Calculated properties

* ordered Ga0.75Al0.125In0.125P0.75As0.25 (space group P1): revPBE (remark: doubtful: it includes the strain energy of another functional's geometry) ΔE_mix vs. Cm Ga3AlP3As and Cm Ga3InP3As 1.460 meV per atom